First-principles data

With SevenNet-0 (machine-learned potential), we obtain for F$_\text{i}$ (q = 0) in Rb$_{2}$MgCdF$_{6}$ [Fm-3m] (30-atom cell, from the pure elements) a formation energy of 0.56 eV.
With DFT-PBEsol, we obtain for ZrTaW$_{4}$ [P6$_{3}$mc] a volume of 17.6 Å³/atom.
With DFT-r2SCAN, we obtain for Na$_\text{Si}$ in Co$_{2}$AlSi$_{2}$ [P-3m1] (8.33% Na) a lattice constant a of 3.922 Å, a lattice constant c of 4.639 Å, a mean distance from the doped site to its 11 nearest neighbours of 2.672 Å and a change in volume per atom of 2.694 %.
With MACE-MPA-0+D3(BJ) (machine-learned potential), we obtain for v$_\text{S}$ (q = 0) (site 4 of 4) in Cd$_{5}$HgS$_{4}$Te$_{2}$ [P1] (24-atom cell, from the pure elements) a formation energy of 1.64 eV.
With DFT-PBEsol, we obtain for Al$_{3}$As$_{2}$Sb(10-10) [P6$_{3}$mc] (3.6 Å film) a calculated band gap of 1.70 eV.
Calculations on Pb$_{2}$CdSSe$_{2}$ [Imm2] with DFT-PBEsol yield a volume of 25.4 Å³/atom.
With DFT-HSE06, we obtain for v$_\text{Cu}$ (q = 0) (5-fold site) in La$_{2}$PdCu$_{3}$Ge$_{4}$ [P-4m2] (30-atom cell) a density of states within about 0.4 eV of the Fermi level of 0.362 states/eV per atom.
Calculations on the (001) surface of orthorhombic LaYO3 [Pnma] (11.7 Å film) with DFT-r2SCAN yield a calculated band gap of 3.46 eV.
With DFT-r2SCAN, we obtain for Mo$_{6}$C$_{5}$ [C2/m] a formation energy of -0.01 eV/atom.
Calculations on YFe$_{6}$Si$_{6}$ [P6/mmm] with DFT-r2SCAN yield a lattice constant a of 4.956 Å, a lattice constant c of 7.921 Å, a density of 5.839 g/cm³, a mean distance to the nearest neighbour of 2.451 Å and a shortest distance between two atoms of 2.341 Å.
Calculations on Ti$_{2}$Co$_{3}$Ir$_{2}$Pt [C2/m] with DFT-HSE06 yield a density of states within about 0.4 eV of the Fermi level of 0.351 states/eV per atom, a shear modulus (Hill average) of 168.6 GPa, a Young's modulus (Hill average) of 418.2 GPa, a Poisson's ratio (Hill average) of 0.240, a longitudinal speed of sound in a polycrystal of 6.004 km/s and a transverse speed of sound in a polycrystal of 3.509 km/s.
Calculations on MgTaIrZn(110) [F-43m] (4.4 Å film) with DFT-HSE06 yield a calculated band gap of 0.00 eV.
With DFT-r2SCAN, we obtain for AuCuNi$_{3}$Sn$_{2}$(010) [Cm] (5.9 Å film) a work function of 4.56 eV.
With DFT-PBEsol, we obtain for ordered Cd$_{0.4}$Zn$_{0.6}$S(100) [C2] (8.8 Å film) a surface energy of 0.88 J/m2.
Calculations on Zr2Cu3AgSi4 [C222] with DFT-PBEsol (remark: doubtful: it relaxed to a cell whose proportions differ from the given one's by over 8%) yield a density of states within about 0.4 eV of the Fermi level of 0.267 states/eV per atom and an energy of mixing from ZrCu2Si2 and ZrAg2Si2 in the I4/mmm structure of 20.15 meV/atom.
With OFR2, we obtain for CoNiAs [F-43m] a density of states within about 0.4 eV of the Fermi level of 0.728 states/eV per atom.